Formula; Space group; Method; Result
Ti4V2Zn3C3; C2/c; r2SCAN; "EFG V_zz (V) 2.10 ×10²¹ V/m²; asymmetry parameter η of the V EFG tensor 0.12; magnitude of e²qQ/h at the V site 2.64 MHz; max. NQR freq. (V) 0.565 MHz"
double perovskite Ba2CdWO6; -; r2SCAN; "EFG V_zz (Ba) 0.00 ×10²¹ V/m²; EFG V_zz (Cd) 0.00 ×10²¹ V/m²; EFG V_zz (W) 0.00 ×10²¹ V/m²; EFG V_zz (O) 2.44 ×10²¹ V/m²; asymmetry parameter η of the O EFG tensor 0.00; magnitude of e²qQ/h at the O site 1.51 MHz"
Sr2GaAsN; P21/m; r2SCAN; "EFG V_zz (Ga) -9.30 ×10²¹ V/m²; asymmetry parameter η of the Ga EFG tensor 0.24; magnitude of e²qQ/h at the Ga site 38.5 MHz; max. NQR freq. (Ga) 19.4 MHz; EFG V_zz (As) -9.15 ×10²¹ V/m²; asymmetry parameter η of the As EFG tensor 0.48"
monoclinic C6H8Be2F6N4; C2/c; r2SCAN+rVV10; "EFG V_zz (Be) -0.27 ×10²¹ V/m²; asymmetry parameter η of the Be EFG tensor 0.85; magnitude of e²qQ/h at the Be site 0.344 MHz; max. NQR freq. (Be) 0.192 MHz"
tetragonal EuRuOsP2; I-4m2; r2SCAN; "EFG V_zz (Eu) -8.63 ×10²¹ V/m²; asymmetry parameter η of the Eu EFG tensor 0.00; magnitude of e²qQ/h at the Eu site 188 MHz; max. NQR freq. (Eu) 56.5 MHz; EFG V_zz (Ru) 5.74 ×10²¹ V/m²; asymmetry parameter η of the Ru EFG tensor 0.00"
triclinic Pd5Cu5Ag2; P-1; r2SCAN; "EFG V_zz (Ag) 2.46 ×10²¹ V/m²; asymmetry parameter η of the Ag EFG tensor 0.60"
hexagonal FeAt3O9; P6_3; r2SCAN; "EFG V_zz (Fe) 0.006 ×10²¹ V/m²; asymmetry parameter η of the Fe EFG tensor 0.00; EFG V_zz (At) -62.2 ×10²¹ V/m²; asymmetry parameter η of the At EFG tensor 0.48"
triclinic C9H24Cl2N2O; P-1; r2SCAN+rVV10; "EFG V_zz (O) -16.6 ×10²¹ V/m²; asymmetry parameter η of the O EFG tensor 0.97; magnitude of e²qQ/h at the O site 10.3 MHz; max. NQR freq. (O) 2.73 MHz"
tetragonal Al2GeSe; I-42d; r2SCAN; "EFG V_zz (Al) -4.89 ×10²¹ V/m²; asymmetry parameter η of the Al EFG tensor 0.47; magnitude of e²qQ/h at the Al site 17.3 MHz; max. NQR freq. (Al) 4.99 MHz; EFG V_zz (Ge) -0.64 ×10²¹ V/m²; asymmetry parameter η of the Ge EFG tensor 0.00"
rhombohedral K2AgAsI6; R3; r2SCAN+rVV10; "EFG V_zz (Ag) 13.9 ×10²¹ V/m²; asymmetry parameter η of the Ag EFG tensor 0.00; EFG V_zz (As) -1.37 ×10²¹ V/m²; asymmetry parameter η of the As EFG tensor 0.00; magnitude of e²qQ/h at the As site 10.3 MHz; max. NQR freq. (As) 5.17 MHz"
monoclinic ScAs3O9; Cc; r2SCAN; "EFG V_zz (Sc) 1.11 ×10²¹ V/m²; asymmetry parameter η of the Sc EFG tensor 0.46; magnitude of e²qQ/h at the Sc site 5.91 MHz; max. NQR freq. (Sc) 1.24 MHz"
orthorhombic La2ZnInSe5; Cmc2_1; r2SCAN+rVV10; "EFG V_zz (Zn) 2.64 ×10²¹ V/m²; asymmetry parameter η of the Zn EFG tensor 0.20; magnitude of e²qQ/h at the Zn site 7.79 MHz; max. NQR freq. (Zn) 2.32 MHz; EFG V_zz (In) -2.97 ×10²¹ V/m²; asymmetry parameter η of the In EFG tensor 0.01"